With r2SCAN, we obtain for C on O's site in HfZrO4 (space group Pc) (on the O site with 2 Hf + 2 Zr neighbours at a mean 2.19 Å, and after taking an electron on the O site with 2 Hf + 2 Zr neighbours at a mean 2.19 Å, net spin 0 μB at charge +4 and 1 μB at charge +3, in a metastable form at charge +3) (remark: it has rearranged away from the named sites; the carrier changes its orbital on the way; from an extrapolated curve; such barriers missed their lab check, and real ones can be far lower) a classical e⁻ capture barrier (CCD curve crossing, q$_{initial}$ = +4) of 0.00 eV and an electron capture barrier from Marcus theory (initial charge state +4) of 0.01 eV.
With DD-r²SCAN, we obtain for substitutional La on the Zr site (La$_\text{Zr}$) in monoclinic ZrO$_{2}$ (overall spin moment 1 μB when the defect charge is 0, 0 μB when it is -1) (remark: the same atoms are lower as another defect; the host also self-traps holes; from an extrapolated curve; such barriers missed their lab check, and real ones can be far lower) a classical barrier to hole trapping by the defect in charge state -1, from configuration-coordinate curves of 0.00 eV and a non-radiative hole-capture barrier by Marcus theory, starting from charge state -1 of 0.01 eV.
Calculations on an O–H defect pair (O$_\text{i}$–H$_\text{i}$) in monoclinic HfO$_{2}$ (N↑ − N↓ equivalent to 0 μB at q = +1 and 1 μB at q = 0, higher-lying local minimum at q = 0) with HISS (remark: a lower electronic state was found; one charge is never the lowest (negative U); from an extrapolated curve; such barriers missed their lab check, and real ones can be far lower) yield a classical e⁻ capture barrier (CCD curve crossing, q$_{initial}$ = +1) of 0.06 eV and an electron capture barrier from Marcus theory (initial charge state +1) of 0.01 eV.
Calculations on Fe on Si's site in 4H-SiC (space group P63mc) (on the hexagonal site of Si, net spin 3 μB at charge +1 and 4 μB at charge 0) with HISS (remark: the spin is unsure; from an extrapolated curve; such barriers missed their lab check, and real ones can be far lower) yield a classical barrier to hole trapping by the defect in charge state 0, from configuration-coordinate curves of 0.05 eV.
With DD-r²SCAN, we obtain for Os on Al's site in wurtzite AlN (space group P63mc) (net spin 3 μB at charge -2 and 2 μB at charge -3) (remark: such barriers missed their lab check, and real ones can be far lower) a classical e⁻ capture barrier (CCD curve crossing, q$_{initial}$ = -2) of 0.01 eV and an electron capture barrier from Marcus theory (initial charge state -2) of 0.01 eV.
With HSE06, we obtain for substitutional Sb on the Ga site (Sb$_\text{Ga}$) in GaP (overall spin moment 1 μB when the defect charge is +1, 0 μB when it is 0) (remark: such barriers missed their lab check, and real ones can be far lower) a classical barrier to hole trapping by the defect in charge state 0, from configuration-coordinate curves of 1.29 eV and a non-radiative hole-capture barrier by Marcus theory, starting from charge state 0 of 1.08 eV.
Calculations on W on In's site next to interstitial O in InGaZnO4 (space group P2/m) (with its cations ordered, on the In site with 6 O neighbours at a mean 2.19 Å, net spin 1 μB at charge +2 and 0 μB at charge +1, in a metastable form at charge +2) with HISS (remark: one charge is never the lowest (negative U); such barriers missed their lab check, and real ones can be far lower) yield a classical e⁻ capture barrier (CCD curve crossing, q$_{initial}$ = +2) of 0.21 eV, an electron capture barrier from Marcus theory (initial charge state +2) of 0.25 eV, a classical barrier to hole trapping by the defect in charge state +1, from configuration-coordinate curves of 0.07 eV and a non-radiative hole-capture barrier by Marcus theory, starting from charge state +1 of 0.07 eV.
With HISS, we obtain for a vacancy–C defect pair (V$_\text{N}$–C$_\text{Si}$) in beta-Si$_{3}$N$_{4}$ (3-coordinate N site, mean N–Si bond length 1.74 Å, spin-only moments 1 μB (charge 0) and 0 μB (charge -1), charge 0 in a higher-lying local minimum) (remark: from an extrapolated curve; such barriers missed their lab check, and real ones can be far lower) a classical barrier to hole trapping by the defect in charge state -1, from configuration-coordinate curves of 2.25 eV.
Calculations on substitutional Al on the Y site (Al$_\text{Y}$) in cubic Y$_{2}$O$_{3}$ (6-fold O-coordinated Y site, mean distance 2.28 Å, total magnetic moment 2 μB for q = +2 and 1 μB for q = +1) with HISS (remark: the host also self-traps holes; such barriers missed their lab check, and real ones can be far lower) yield a classical barrier to hole trapping by the defect in charge state +1, from configuration-coordinate curves of 0.01 eV and a non-radiative hole-capture barrier by Marcus theory, starting from charge state +1 of 0.01 eV.
Calculations on an oxygen–indium divacancy (V$_\text{O}$–V$_\text{In}$) in cubic In$_{2}$O$_{3}$ (6-fold O-coordinated In site, mean distance 2.19 Å, total magnetic moment 1 μB for q = +2 and 0 μB for q = +1) with HISS (remark: one charge is never the lowest (negative U); such barriers missed their lab check, and real ones can be far lower) yield a classical e⁻ capture barrier (CCD curve crossing, q$_{initial}$ = +2) of 0.00 eV and an electron capture barrier from Marcus theory (initial charge state +2) of 0.00 eV.
Calculations on Mg on Ga's site next to a vacancy of N in wurtzite GaN (space group P63mc) (net spin 0 μB at charge +2 and 1 μB at charge +1) with HISS (remark: one charge is never the lowest (negative U); from an extrapolated curve; such barriers missed their lab check, and real ones can be far lower) yield a classical e⁻ capture barrier (CCD curve crossing, q$_{initial}$ = +2) of 0.79 eV.
Calculations on a vacancy–Li defect pair (V$_\text{O}$–Li$_\text{Ga}$) in beta-Ga$_{2}$O$_{3}$ (O site: 3-fold Ga coordination, mean distance 1.91 Å, Ga site: 6-fold O coordination, mean distance 2.00 Å, net moment 1 μB (q = -1) and 0 μB (q = -2), metastable geometry for q = -2) with HISS (remark: one charge is never the lowest (negative U); one vibration describes it poorly; such barriers missed their lab check, and real ones can be far lower) yield a classical e⁻ capture barrier (CCD curve crossing, q$_{initial}$ = -1) of 0.06 eV and an electron capture barrier from Marcus theory (initial charge state -1) of 0.07 eV.
Calculations on the O vacancy (V$_\text{O}$) in cassiterite (SnO$_{2}$) (overall spin moment 1 μB when the defect charge is +1, 0 μB when it is 0) with r2SCAN (remark: such barriers missed their lab check, and real ones can be far lower) yield a classical e⁻ capture barrier (CCD curve crossing, q$_{initial}$ = +1) of 0.07 eV and a classical barrier to hole trapping by the defect in charge state 0, from configuration-coordinate curves of 0.12 eV.
Calculations on a vacancy of O in α-quartz GeO2 (space group P3121) (net spin 0 μB at charge +2 and 1 μB at charge +1) with HSE06 (remark: one charge is never the lowest (negative U); one vibration describes it poorly; such barriers missed their lab check, and real ones can be far lower) yield a classical barrier to hole trapping by the defect in charge state +1, from configuration-coordinate curves of 0.30 eV.
Calculations on a Fe–C defect pair (Fe$_\text{i}$–C$_\text{Si}$) in Si (N↑ − N↓ equivalent to 3 μB at q = +1 and 2 μB at q = 0, higher-lying local minimum at q = 0) with HSE06 (remark: the pair isn't bound at some charges; from an extrapolated curve; such barriers missed their lab check, and real ones can be far lower) yield a classical e⁻ capture barrier (CCD curve crossing, q$_{initial}$ = +1) of 0.02 eV and a classical barrier to hole trapping by the defect in charge state 0, from configuration-coordinate curves of 1.21 eV.
With r2SCAN, we obtain for substitutional Co on the Ti site (Co$_\text{Ti}$) in rutile (TiO$_{2}$) (N↑ − N↓ equivalent to 1 μB at q = 0 and 2 μB at q = -1, higher-lying local minimum at q = -1) (remark: the same atoms are lower as another defect; a lower electronic state was found; depends on the cell's size; the host also self-traps holes; such barriers missed their lab check, and real ones can be far lower) a classical barrier to hole trapping by the defect in charge state -1, from configuration-coordinate curves of 0.01 eV and a non-radiative hole-capture barrier by Marcus theory, starting from charge state -1 of 0.01 eV.